DFT results

Mo2Ru2CN3 (space group P3m1) (at a pressure of 4 GPa) was studied in PBE, where its volume per atom equals 10 Å³ per atom.

ScAgO3 (space group Pm-3m) (using the LaAgO3 cell parameters) was studied in WC (remark: doubtful), where its density of electronic states g(E) within roughly 0.2 eV on either side of the Fermi level equals 0.222 states/eV per atom.

Within Tersoff (force field), zinc-blende Si0.5Ge0.5 (space group F-43m) is found to have a G_H of 56.96 GPa, a Young's modulus E in the Hill approximation of 140.1 GPa, an energy per atom referenced to the Imm2 structure of 2.63 meV/atom, a ν (Hill average) of 0.230, a Vickers hardness H_V from an empirical formula of 8.601 GPa and a polycrystalline longitudinal sound velocity of 6.424 km s⁻¹.

Within PBEsol, a two-dimensional crystal of VSeTe (uniaxial strain of +3% in the sheet plane, transverse to the shortest primitive vector) is found to have an average distance from each atom to its closest neighbor of 2.543 Å, a vertical distance between the top and bottom atoms of 3.300 Å, a min. V–1NN distance of 2.466 Å, a longest V–X distance (X = first-shell neighbor) of 2.717 Å and an in-plane transverse strain of -0.920 %.

RbLiTa2O6 (space group Amm2) was studied in HSE06@PBE, where its computed band gap equals 4.3 eV.

Within GFN1-xTB (tight binding), NbW3Se8 (space group Imm2) is found to have a volume per atom of 18 Å³ per atom.

Within LDA, SnSbF (space group P-6m2) is found to have a density of electronic states g(E) within roughly 0.2 eV on either side of the Fermi level of 0.474 states/eV per atom and a mean magnitude of the group velocity on the Fermi surface of 7.016 10⁵ m/s.

Within PBEsol, Ir2PtCuAl8 (space group C222) (uniaxially strained by -1.2% along [001]) is found to have a longest Pt–X distance (X = first-shell neighbor) of 2.625 Å and a mean ε_trans of 0.402 %.

rock-salt silicon carbide (+3% (001) biaxial strain) was studied in PBE, where its density of electronic states g(E) within roughly 0.2 eV on either side of the Fermi level equals 0.152 states/eV per atom, its mean magnitude of the group velocity on the Fermi surface equals 5.346 10⁵ m/s, its E_strained − E_unstrained equals 17.55 meV/atom and its ⟨σ_∥⟩ (tension positive) equals 10.40 GPa.

Within PBEsol, silver bifluoride (space group R-3m) is found to have an enthalpy of formation of -1.3 eV per atom.

Sn2Si5Ge7 (space group Imm2) (ordered, space group Imm2, 29% unlike pairs) was studied in PET-OMAD-S (machine-learned potential), where its enthalpy of formation equals 0.0 eV per atom.

In the lab, ScN (rock-salt, Fm-3m) shows a smallest direct gap of 2.1 eV. Within PBE, ScN (space group P63/mmc) is found to have a computed minimum vertical band gap of 1.177 eV.

In2GaAlO6 (space group R3) was studied in PBEsol+D3(BJ) (remark: doubtful: it includes the strain energy of another functional's geometry), where its enthalpy of formation equals -2.1 eV per atom.

HgInNiO4 (space group Imma) was studied in r2SCAN, where its computed lowest unoccupied minus highest occupied band energy on the Brillouin-zone sampling grid (can exceed the band gap, 0 if smaller than 0.1 eV) equals 0.00 eV.

Measurements on unstrained ZnS (sphalerite, F-43m) find a band gap of 3.54 eV (298 K). Within LDA, zinc-blende ZnS (space group F-43m) (+1.2% (001) biaxial strain) is found to have a computed band gap of 2.0 eV.

Within PBEsol, Bi3Sb2Te5 (space group R-3m) (uniaxially strained by +1% along [0001]) is found to have a mean ε_trans of -0.302 %.